compound	symmetry	system	method	remark	result
AlN	P63mc	ordered substitutional alloy with Mg occupying 1/8 of the Al sites, wurtzite, charge-neutral Al7MgN8 supercell, space group P3m1, uniaxial tension along [0001], other stress components relaxed	RPBE	-	σ_true (tension, ε = 13.8%) 31.4 GPa; σ_true (tension, ε = 14.4%) 31.6 GPa; σ_true (tension, ε = 14.7%) 30.9 GPa
Au	Fm-3m	tensile axis ∥ [111], all other σij = 0	r²SCAN	-	σ_true (tension, ε = 1%) 0.68 GPa; σ_true (tension, ε = 2.5%) 1.76 GPa; σ_true (tension, ε = 5%) 3.51 GPa
Al	Fm-3m	relaxed [100] tensile loading at a fixed hydrostatic pressure of 8 GPa, with the pressurized crystal as the stress and strain reference	GGA-PBEsol	-	σ_true (tension, ε = 1%) 1.08 GPa; σ_true (tension, ε = 2.5%) 2.68 GPa; σ_true (tension, ε = 5%) 5.19 GPa; σ_true (tension, ε = 7.5%) 7.55 GPa; σ_true (tension, ε = 10%) 9.76 GPa; σ_true (tension, ε = 12.5%) 11.7 GPa
GaN	P63mc	hexagonal wurtzite, tensile loading parallel to [10-10], cell otherwise free to deform	r²SCAN	-	σ_true (tension, ε = 1%) 3.01 GPa; σ_true (tension, ε = 2.5%) 7.54 GPa; σ_true (tension, ε = 5%) 14.8 GPa; σ_true (tension, ε = 7.5%) 21.7 GPa; σ_true (tension, ε = 10%) 27.8 GPa; σ_true (tension, ε = 12.5%) 33.2 GPa
InP	F-43m	under a constant hydrostatic pressure of 4 GPa, in tension along [111], other stresses relaxed, stress and strain counted from the hydrostatic state	r²SCAN	-	σ_true (tension, ε = 15%) 15.9 GPa
AlNi	Pm-3m	relaxed [111] tensile loading at a fixed hydrostatic pressure of 4 GPa, with the pressurized crystal as the stress and strain reference	GGA-PBEsol	past the first instability in r2SCAN	σ_true (tension, ε = 15%) 24.2 GPa; σ_true (tension, ε = 17.5%) 25.0 GPa; σ_true (tension, ε = 20%) 25.6 GPa; σ_true (tension, ε = 22.5%) 25.9 GPa; σ_true (tension, ε = 25%) 26.0 GPa; σ_true (tension, ε = 27.5%) 25.8 GPa
TaN	P-6m2	WC-type structure, in tension along [2-1-10], other stresses relaxed	RPBE	-	σ_true (tension, ε = 1%) 5.16 GPa; σ_true (tension, ε = 2.5%) 12.5 GPa; σ_true (tension, ε = 5%) 23.7 GPa; σ_true (tension, ε = 7.5%) 32.8 GPa; σ_true (tension, ε = 10%) 40.4 GPa; σ_true (tension, ε = 12.5%) 46.6 GPa
MoSi2	I4/mmm	C11b structure, under a constant hydrostatic pressure of 8 GPa, in tension along [100], other stresses relaxed, stress and strain counted from the hydrostatic state	RPBE	past the first instability in r2SCAN	σ_true (tension, ε = 15%) 38.0 GPa; σ_true (tension, ε = 16.2%) 37.3 GPa; σ_true (tension, ε = 17.5%) 34.8 GPa